r²SCAN+rVV10 predicts that GeIn2N4Zn (space group Pmn2_1) has a density of 6.63 g/cm³, an energy above competing phases of 21 meV/atom and a cohesive energy of 4.03 eV/atom. r2SCAN meta-GGA predicts that the Ti-W-Re compound TiW6Re3 (space group P4/nmm) has a ratio of the second-greatest to the greatest of the three principal plasma energies of 1, a share of sunlight that a flat surface absorbs of 37 %, a transmittance of daylight through a film 10 nm thick of 20 %, a plasmonic quality −ε1/ε2 at 633 nm of 0.00, a reflectance at 633 nm of 50 % and a contrast of the reflectance between polarisations at 633 nm of 1 points. r2SCAN meta-GGA predicts that the Co-Ru compound CoRu3 (space group P-6m2) has a bulk modulus of 291 GPa. Boltzmann equation in PET-MAD, on a structure that the potential relaxed and DFT didn't predicts that CaNiPd2O6 (calcium nickel palladium oxide) (space group Cmmm) (temperature: 300) has a mean lattice thermal conductivity at 300 K by the Boltzmann equation in a learned potential of 29.71 W/(m K), a lattice thermal conductivity in its best direction at 300 K by the Boltzmann equation in a learned potential of 35.37 W/(m K), a lattice thermal conductivity in its worst direction at 300 K by the Boltzmann equation in a learned potential of 24.46 W/(m K), a ratio of the best direction's lattice thermal conductivity to the worst's at 300 K by the Boltzmann equation in a learned potential of 1.45, a mean lattice thermal conductivity with one isotope of each element at 300 K by the Boltzmann equation in a learned potential of 30.55 W/(m K) and a mean width of the phonons, as a share of their frequency, at 300 K by the Boltzmann equation in a learned potential of 0.91 %. r²SCAN+U gives NbVO4 (space group I41md) a density of 5.19 g/cm³ and an energy above competing phases of 5 meV/atom. HSE06 hybrid DFT predicts that K2CuCdSiAs3 (space group Pm) has a computed band gap of 0.8 eV. r2SCAN meta-GGA gives the (100) surface of CsNb3O8 (space group P21/m) an ionization energy of 6.7 eV. Measurements on CO3Pb (Pnma) find a band gap of 4.4 eV. HSE06 with spin-orbit coupling predicts that CO3Pb (space group R32) has a share of the conduction edge's spins on one axis in HSE06 of 57 %, a spin splitting at the conduction edge in HSE06 of 97 meV, a band gap with spin-orbit coupling in HSE06 of 4.10 eV, a spin splitting at the valence edge in HSE06 of 12 meV, a linear coefficient of the conduction edge's spin splitting in HSE06 of 0.59 eV Å and an overall share of the conduction edge's spins on one axis in HSE06 of 56 %. Boltzmann equation in PET-MAD, on a structure that the potential relaxed and DFT didn't gives Na4MgAlAs3 (sodium magnesium aluminum arsenide) (space group P-1) (temperature: 300) a mean width of the phonons, as a share of their frequency, at 300 K by the Boltzmann equation in a learned potential of 8.36 %. r2SCAN meta-GGA predicts that the (2 1 1) surface of Ta-V-Mn compound TaVMn2 (space group Fm-3m) (spin polarisation off) has a surface energy of 3.6 J/m2. r2SCAN meta-GGA gives the (0 1 0) surface of ZnAl2Te4 (zinc aluminum telluride) (space group Pc) a surface energy of 0.3 J/m2. DFT (PBEsol) predicts that Ba16NiZn2Si29 (barium nickel zinc silicide) (space group Pmm2) has a volume of 24 Å³/atom. r2SCAN meta-GGA gives Ca2AlO4 (space group I4/mmm) a share of the positive part of the expansion at 300 K that modes with a negative Grüneisen parameter cancel, by r2SCAN of 0.00 % and a mean linear thermal expansion at 300 K in the full quasi-harmonic approximation by r2SCAN of 14.1 10⁻⁶/K. r2SCAN meta-GGA predicts that GaAl3Te6 (space group Pm) (gap: HSE06, wavelength: 589, thickness: 500) has a computed Kane energy of the transition across the least direct gap of 0.06 eV. r²SCAN+rVV10 gives the (20-23) surface of Ac-Hg-In compound AcHgIn (space group P6_3mc) a surface energy of 1.1 J/m2. r2SCAN meta-GGA gives L10 PdZn (space group P4/mmm) a formation energy of -0.6 eV/atom.